DFT results

W₃Se₂Te₄ [P3m1, No. 156] by SCAN → effective mass of electrons 0.40 m₀
C5H12N2S [P21/c], at 2 GPa by r2SCAN+D3(BJ) (remark: doubtful) → effective mass of electrons 3.56 m₀
C₁₂H₂₄N₂S₂ [P1̄, No. 2], at 3 GPa by DFT-LDA → effective mass of electrons 3.18 m₀
CuGaSTe [Cc, No. 9] by LAK → effective mass of electrons 0.15 m₀
PbZrO3 [Amm2], +0.75% uniaxial strain along [001] by DFT (PBEsol) → effective mass of electrons 0.35 m₀
cesium iodate (CsIO₃) [R3m, No. 160], -2.4% biaxial strain in the (0001) plane by BLYP → effective mass of electrons 0.58 m₀
Cd₂HgS₂Se [Imm2, No. 44] by DFT (PBEsol) (remark: doubtful: the gap is so narrow that the bands may be inverted) → effective mass of electrons 0.03 m₀
C₆H₄ClN₃ [Fdd2, No. 43] by r2SCAN+D3(BJ) (remark: doubtful) → effective mass of electrons 2.92 m₀
Rb3SeO4F [I4/mcm] by DFT (PBEsol) → effective mass of electrons 0.57 m₀
carbon dioxide phase III, at 2 GPa by r2SCAN+D3(BJ) → effective mass of electrons 0.74 m₀
Rb₂GeClBr₅ [I4mm, No. 107] by DFT (PBEsol) → effective mass of electrons 0.32 m₀
silicon dioxide (SiO₂) [Cc, No. 9], +1.5% biaxial strain in the (001) plane by SCAN+rVV10 → effective mass of electrons 0.58 m₀ [experiment: SiO2 (amorphous): electron mass 0.5 m_e (film, tunnelling effective mass, thermally grown thin oxide, Fowler-Nordheim tunnelling)]
potassium hexafluoroantimonate(V) (KSbF₆) [Fm3̄m, No. 225] by WC → effective mass of electrons 1.19 m₀
AuBiTe [C2/c, No. 15] by optB88-vdW (remark: doubtful: the gap is so narrow that the bands may be inverted) → effective mass of electrons 0.15 m₀
Mg₃Al₂O₆ [R3m, No. 160] by optPBE-vdW → effective mass of electrons 0.36 m₀
K4AuI2Cl [Imma] by WC → effective mass of electrons 0.83 m₀
barium orthostannate (Ba₂SnO₄) [Fddd, No. 70] by SG4 → effective mass of electrons 0.41 m₀
C₂H₆N₁₀O₂ [P1̄, No. 2], at 3 GPa by HLE16 → effective mass of electrons 3.51 m₀
SnTiCl6 [Fm-3m] by optB86b-vdW (remark: doubtful) → effective mass of electrons 3.19 m₀
Pb2AlTaO6 [P4/mmm] by DFT-LDA (remark: doubtful) → effective mass of electrons 0.40 m₀
HgCoC₄N₄Se₄ [I4̄, No. 82], +1.6% biaxial strain in the (001) plane, other dimensions held by DFT (PBEsol) (remark: doubtful: it relaxed to a cell whose proportions differ from the given one's by over 8%) → effective mass of electrons 2.39 m₀
gallium antimonate (GaSbO₄) [Pnc2, No. 30] by r2SCAN meta-GGA (remark: doubtful) → effective mass of electrons 0.24 m₀
C₂₆H₂₆Br₂N₂S₃ [P1̄, No. 2] by r2SCAN+D3(BJ) → effective mass of electrons 1.80 m₀
Pb3SnMgTe5 [R3m], -2% uniaxial strain along [11-20] by vdW-DF2 → effective mass of electrons 0.21 m₀
epsilon-indium(III) sulfide, +0.75% uniaxial strain along [0001] by DFT (PBEsol) → effective mass of electrons 0.07 m₀
Ba₂SOCl₂ [C2, No. 5] by HSE12s → effective mass of electrons 0.95 m₀
CrFCl2 [Immm], +1% biaxial strain in the (001) plane by HSE06 hybrid DFT (remark: doubtful: the k-points may have missed a band edge, or a crossing of bands) → effective mass of electrons 1.13 m₀
MgZnO₂ [Cm, No. 8], +1.6% biaxial strain in the (001) plane, other dimensions held by PBEsol+D3 → effective mass of electrons 0.25 m₀
K2Li2HfS4 [C2/m], +2.25% shear strain between [010] and [001] by DFT (PBEsol) (remark: doubtful) → effective mass of electrons 0.48 m₀
BeZn₃Se₄ [P4̄3m, No. 215], +1.5% uniaxial strain along [001] by HSE06 hybrid DFT → effective mass of electrons 0.16 m₀
Cs₂TiCl₂Br₄ [I4/mmm, No. 139] by r2SCAN meta-GGA (remark: doubtful) → effective mass of electrons 2.25 m₀
CaMnTeSO₈ [P3m1, No. 156] by r2SCAN meta-GGA → effective mass of electrons 0.53 m₀